Formula  Symmetry  Functional  Result
MgFe2CoC  P4/mmm  r2SCAN + spin-orbit coupling  orbital magnetic moment of iron with spins along [1 1 0.32] 0.071 μB; orbital magnetic moment of cobalt with spins along [1 1 0.32] 0.065 μB; orbital magnetic moment of iron with spins along [−0.16 −0.16 1] 0.047 μB; orbital magnetic moment of cobalt with spins along [−0.16 −0.16 1] 0.088 μB
Yb4Si2O7S3  I4_1/amd  r2SCAN  calculated VBM-to-CBM gap of the insulating spin channel 4.10 eV
orthorhombic NdNiO3  -  r2SCAN+U  small-sphere absorption in water over the 400–700 nm range 17 μm²/μm³; small-sphere absorption in water over the 700–1350 nm range 16 μm²/μm³
NaSrTaS4  P2_1/m  r2SCAN+rVV10  splitting of the top two valence bands 0.15 eV
NiFe2Se4  Cm  r2SCAN  principal EFG component Vzz at the Ni site 0.87 ×10²¹ V/m²; nickel electric field gradient (EFG) asymmetry parameter 0.29; modulus of the nickel nuclear quadrupole coupling e²Qq/h 3.41 MHz; highest-frequency Ni NQR line 1.73 MHz
Sr2PtBiN  P4/mmm  r2SCAN+rVV10  spectral reflectance R(λ) at 450 nm 49 %; spectral reflectance R(λ) at 550 nm 51 %; spectral reflectance R(λ) at 633 nm 48 %; spectral reflectance R(λ) at 650 nm 48 %
K2BaUF8  I-4m2  HSE06  maximum absolute local magnetic moment on U (atomic-sphere integration) 1.72 μB
RbAlBr4  Pnma  r2SCAN+rVV10  electron effective mass 0.38 mₑ